First-principles data

CF2 adsorbed on α-cristobalite SiO2(101) with 4.9 OCH3 per nm², molecular adsorbate, areal density 0.61 nm⁻² by r²SCAN+rVV10 (remark: distant slab atoms move, so it may depend on the cell's size; at best metastable, as a reacted form is lower in r2SCAN+rVV10) -> deformation energy of the surface 0.08 eV, deformation energy of the adsorbate 0.00 eV, interaction energy of the deformed adsorbate and surface -0.33 eV, nonlocal dispersion term of the adsorption energy -0.18 eV, zero-point energy change on adsorption 0.03 eV, highest harmonic wavenumber of the adsorbate 1191 cm-1
SiH2(NEt2)2 adsorbed on a free monolayer of WSe2, molecular adsorbate, areal density 0.66 nm⁻² by r²SCAN+rVV10 -> deformation energy of the surface 0.00 eV, deformation energy of the adsorbate 0.01 eV, interaction energy of the deformed adsorbate and surface -0.67 eV, nonlocal dispersion term of the adsorption energy -0.54 eV
CF2 over a complete fcc-hollow H adlayer on Co(0001), molecular adsorbate, areal density 1.19 nm⁻² by r²SCAN+rVV10 (remark: at best metastable, as a reacted form is lower in r2SCAN+rVV10) -> deformation energy of the surface 1.08 eV, deformation energy of the adsorbate 0.10 eV, interaction energy of the deformed adsorbate and surface -2.58 eV, nonlocal dispersion term of the adsorption energy -0.25 eV, zero-point energy change on adsorption 0.07 eV, highest harmonic wavenumber of the adsorbate 1052 cm-1
NH2/GaAs(110)-(OH,H) with one OH on every top Ga and one H on every top As, molecular adsorbate, areal density 0.74 nm⁻² by r²SCAN+rVV10 (remark: the surface is metastable, as it has a lower form; at best metastable, as a reacted form is lower in r2SCAN+rVV10; a bond of the surface opens) -> deformation energy of the surface 1.38 eV, deformation energy of the adsorbate 0.03 eV, interaction energy of the deformed adsorbate and surface -2.51 eV, nonlocal dispersion term of the adsorption energy -0.15 eV, zero-point energy change on adsorption 0.20 eV, highest harmonic wavenumber of the adsorbate 3534 cm-1
CO2 on Ge(100)-(2×1) bearing an OH–H pair on every dimer in the same-side (non-alternating) arrangement along the row, molecular adsorbate, areal density 0.78 nm⁻² by r²SCAN+rVV10 -> deformation energy of the surface 0.06 eV, deformation energy of the adsorbate 0.01 eV, interaction energy of the deformed adsorbate and surface -0.40 eV, nonlocal dispersion term of the adsorption energy -0.14 eV, zero-point energy change on adsorption 0.02 eV, highest harmonic wavenumber of the adsorbate 2403 cm-1
dicobalt hexacarbonyl tert-butylacetylene adsorbed on Si0.5Ge0.5(100), with OH on each dimer's Si and H on its Ge, on alternate sides of the row, molecular adsorbate, areal density 0.41 nm⁻² by r²SCAN+rVV10 (remark: one random arrangement of the alloy) -> deformation energy of the surface 0.06 eV, deformation energy of the adsorbate 0.02 eV, interaction energy of the deformed adsorbate and surface -0.91 eV, nonlocal dispersion term of the adsorption energy -0.51 eV
AlMe2(OiPr) adsorbed on hydroxylated bixbyite In2O3(111), with 3.4 bridging OH per nm², molecular adsorbate, areal density 0.56 nm⁻² by r²SCAN+rVV10 -> deformation energy of the surface 0.54 eV, deformation energy of the adsorbate 1.07 eV, interaction energy of the deformed adsorbate and surface -4.69 eV, nonlocal dispersion term of the adsorption energy -0.63 eV
SiMe3(NMe2) adsorbed on bare tetragonal SrTiO3(001), SrO-ended, molecular adsorbate, areal density 0.83 nm⁻² by r²SCAN+rVV10 (remark: the real surface's reconstruction is left out) -> deformation energy of the surface 0.02 eV, deformation energy of the adsorbate 0.13 eV, interaction energy of the deformed adsorbate and surface -1.20 eV, nonlocal dispersion term of the adsorption energy -0.48 eV